Within DFT-HSE06, a Sc dopant on a Mg site complexed with a Ti dopant on a Mg site in cubic magnesia (MgO) in #225 (charge 0, spin 3/2, about C2v symmetry, nucleus: Ti with 6 O at 2.17 to 2.23 Å, part of the defect and with the most spin) (remark: transition-metal guests' couplings missed their lab check; much of the isotropic part may be the PAW potential's error; the orbital term is left out, and may be large) is found to have a principal ⁴⁷Ti hyperfine value (smallest in size) of 21.1 MHz, a principal ⁴⁷Ti hyperfine value (middle in size) of 25.5 MHz, a principal ⁴⁷Ti hyperfine value (largest in size) of 27.3 MHz and a core-polarization part of the isotropic ⁴⁷Ti hyperfine coupling of 35.6 MHz.
A Sr dopant on a Hf site complexed with a Ti dopant on a Hf site in monoclinic hafnia (charge -1, spin 1/2, about C1 symmetry, nucleus: Ti with 6 O at 1.84 to 2.17 Å, part of the defect, 2.85 Å from the atom with the most spin) was studied in DFT-HSE06 (remark: transition-metal guests' couplings missed their lab check; this charge is never the stable one), where its principal ⁴⁷Ti hyperfine value (smallest in size) equals 1.89 MHz, its principal ⁴⁷Ti hyperfine value (middle in size) equals 2.28 MHz, its principal ⁴⁷Ti hyperfine value (largest in size) equals 2.45 MHz and its core-polarization part of the isotropic ⁴⁷Ti hyperfine coupling equals -0.94 MHz.